Simulation summary

crystal  theory  remark  result
interface between Mg₅Ga₂ and β-Ga₂O₃(001)  r2SCAN  -  interface energy per unit area -1.80 J/m²
interface between TaSi₂ and Si(110), with interfacial As  r2SCAN with HSE06 band edges  this method failed its lab check  Schottky barrier height for electrons 0.35 eV; Schottky barrier height for holes 0.77 eV
interface between NbCrN and β-Ga₂O₃(100)  r2SCAN with HSE06 band edges  this method failed its lab check  Schottky barrier height for electrons 0.80 eV; Schottky barrier height for holes 3.39 eV
Zr(0001) on TaN(11-20) (P-62m)  r2SCAN+rVV10  -  shortest interatomic distance across the interface 2.12 Å
interface of BiAlO₃ with LaAlO₃, pseudomorphic on LaAlO₃(001)  a dielectric-dependent hybrid with spin–orbit coupling  -  ΔEv (BiAlO₃ relative to LaAlO₃) 0.998 eV; calculated bandgap of BiAlO₃ 2.917 eV; calculated bandgap of LaAlO₃ 5.680 eV
WB on 3C-SiC(001)  r2SCAN  -  interface energy per unit area 1.26 J/m²
interface between TaPd₂ and ZnTe(001)  r2SCAN  -  interface energy per unit area 0.95 J/m²
amorphous SiO₂/largely crystalline HfO₂ with a mixed oxide layer of 75% Ta and 25% Cs  r2SCAN with HSE06's opening  a learned potential made the glass  calculated slab band gap 4.502 eV
interface between Pd₃B and ZnO(000-1)  r2SCAN  -  interface energy per unit area 1.22 J/m²
BiI₃/In2Se3-tet bilayer  r2SCAN+rVV10 with HSE06 band edges  this method failed a lab check: barrier for holes  ΔEv (In₂Se₃-tet relative to BiI₃) 1.310 eV
interface between TiZn₃ and SiGe(001)  r2SCAN  -  interface energy per unit area 0.62 J/m²
Cu(001) on HfC(001) (rock salt structure)  r2SCAN+rVV10  -  reversible work per unit area to separate the interface into two free surfaces 2.53 J/m²; work of adhesion (lesser of the work of separation and twice the metal surface energy) 2.53 J/m²; contact angle θ 75 degrees; separation between the metal and substrate slabs 2.10 Å
Ir3Mo on amorphous HfSiO4  r2SCAN  a learned potential made the glass; this method failed a lab check: effective work function on HfO₂  effective work function 4.631 eV
Co₂FeAl(100) on hexagonal ZnS(10-10) [4H polytype]  r2SCAN+rVV10  this method failed a lab check: work of separation  work per unit area to separate the interface into two free surfaces 2.00 J/m²
Ni₂B(110) on LaPd₃(100)  r2SCAN+rVV10  -  work per unit area to separate the interface into two free surfaces 3.68 J/m²; shortest interatomic distance across the interface 2.17 Å; contact potential difference Φ(Ni₂B) − Φ(LaPd₃) -0.07 eV
K₂S₃(010) deposited on MgS(100)  r2SCAN+rVV10 with HSE06 band edges  -  ΔEv (K₂S₃ relative to MgS) 0.29 eV; ΔEc (K₂S₃ relative to MgS) -1.18 eV
AgBr(100) deposited on Cu₂CdGeSe₄(001)  r2SCAN+rVV10 with HSE06 band edges  -  ΔEv (AgBr relative to Cu₂CdGeSe₄) -0.75 eV; ΔEc (AgBr relative to Cu₂CdGeSe₄) 0.37 eV
Pm-3m NiAl(110) on I4/mcm SrS2(100)  r2SCAN+rVV10  -  shortest interatomic distance across the interface 2.23 Å; interface dipole 0.34 eV
GdAlO₃(001) deposited on BaMg₂As₂(10-11)  r2SCAN+rVV10 with HSE06 band edges  4f levels left out  ΔEv (GdAlO₃ relative to BaMg₂As₂) -3.21 eV; ΔEc (GdAlO₃ relative to BaMg₂As₂) 2.05 eV
Sn(100) on a WB(110) (α-MoB structure) substrate  r2SCAN+rVV10  -  reversible work per unit area to separate the interface into two free surfaces 1.63 J/m²; work of adhesion (lesser of the work of separation and twice the metal surface energy) 1.19 J/m²; contact angle θ 0 degrees; separation between the metal and substrate slabs 2.14 Å
Im-3m V(110) on Pnma Mg2SiO4(100)  r2SCAN+rVV10  this method failed a lab check: work of separation  work per unit area to separate the interface into two free surfaces 1.34 J/m²
a-Al₂O₃/crystalline IrW interface  r2SCAN  a learned potential made the glass  vacuum work function of the separated metal slab 4.966 eV; unrelaxed work of adhesion 2.584 J/m²
crystalline IrPt on amorphous HfO2 with 7 O/nm² between them  r2SCAN  a learned potential made the glass  vacuum work function of the separated metal slab 6.669 eV; unrelaxed work of adhesion 1.663 J/m²
Ta(110)/ML antimonene contact  r2SCAN+rVV10  -  rigid work of separation 1.715 J/m²; sheet-to-surface distance 2.528 Å; contact work function 4.942 eV; vacuum level shift on adding the 2D layer -0.620 eV